gaseous V(OiPr)2⁺, cation of: diisopropoxovanadium / ωB97M-V//ωB97X-D3(BJ) / ground-state spin multiplicity: 3
4H-SiC [P63mc], La on C's site, 4H polytype, hexagonal (h) C site, charge -1, La relaxed off the site, no free-carrier scattering, averaged over directions / r2SCAN + T-matrix and Boltzmann transport (remark: this method missed its lab check on dopants that give free carriers; the defect's scattering is probably a little low) / threshold defect concentration (lowering the lattice thermal conductivity at 300 K by 10%): 9.9e+17 cm⁻³ / threshold defect concentration (lowering the lattice thermal conductivity at 300 K by 50%): 2.2e+19 cm⁻³
unsupported monoclinic θ-Al2O3(010) film (C2/m, 10 cation layers), Miller indices referred to a 11.8 × 2.9 × 5.6 Å cell, clean surface / r2SCAN+rVV10 (remark: the same calculation in HSE06 missed its lab check; the k-mesh can miss a band edge) / ionisation energy (from the bulk band edge, mean of both faces): 7.55 eV
cation–anion co-doped tetragonal HfO2 (P42/nmc) with La on 6.25% of cation sites and F on 3.12% of anion sites, zero external stress, random alloy modelled by one Hf30La2O62F2 SQS / HSE06 on r2SCAN+rVV10 geometries (remark: the same calculation in r2SCAN+rVV10 missed its lab check) / energy relative to the polar Pca21 phase: 57.7 meV per formula unit